When BaPbSr2Hf2S8 (space group No. 38) is calculated with DFT (PBEsol) (remark: doubtful: the cell and its end members may not have kept one structure), the energy of mixing from BaSrHfS4 and PbSrHfS4 in the Cmmm structure is -2.526 meV/atom.